First-principles data

Crystal	Symmetry	System	Method	Remark	Result
(1 0 0) LaYBC2 surface	I4mm	11.2-Å-thick slab	WC	doubtful: it includes the strain energy of another functional's geometry	surface energy σ 1.6 J/m2
(11-20) YAlCO surface	P63mc	8.6-Å-thick slab	r²SCAN	-	electron affinity χ 2.0 eV
(0001) Ti6Ta2Mo surface	P-3	11.2-Å-thick slab	HISS	doubtful: the cells may differ in a second way, such as a distortion that only some of them made, so their differences needn't come from the stated change	density of electronic states g(E) within roughly 0.2 eV on either side of the Fermi level 0.914 states/eV per atom
ZrWN2	P-6	-	HSE06	-	density of electronic states g(E) within roughly 0.4 eV on either side of the Fermi level 0.114 states/eV per atom
ordered Zr0.5Ti1.5Si	Fmm2	-	PBEsol	-	density of electronic states g(E) within roughly 0.4 eV on either side of the Fermi level 0.682 states/eV per atom; energy relative to the composition-weighted average of Zr2Si and Ti2Si in their I4/mcm forms 34.33 meV atom⁻¹
(1 1 0) Ti4NiZn surface	P4/mmm	6.3-Å-thick slab	PET-OMat-S (machine-learned potential)	-	surface energy σ 1.8 J/m2
(0 1 0) Zr2CrN3 surface	Immm	9.0-Å-thick slab	r2SCAN+rVV10	-	calculated E_g 0.0 eV
(1 1 0) V9Ir surface	C2/m	7.9-Å-thick slab	r²SCAN	-	density of electronic states g(E) within roughly 0.2 eV on either side of the Fermi level 1.265 states/eV per atom